Simulation summary

Within PBEsol at r2SCAN's lattice, S_O–C_O in monoclinic HfO2 (charge state -2, on 4-fold and 3-fold coordinated O sites, C1 symmetry) is found to have an average distance between the defect C atom and 4 neighboring Hf atoms of 2.122 Å.